DFT results

| Formula | Symmetry | Method | Result |
|---|---|---|---|
| NaPtSb | F4̄3m, cubic | PBEsol | formation energy -0.28 eV per atom |
| Ni₃Al₄ | P4/mmm, tetragonal | PBEsol | resistivity at 300 K of a square wire 8 nm wide 16.2 μΩ cm |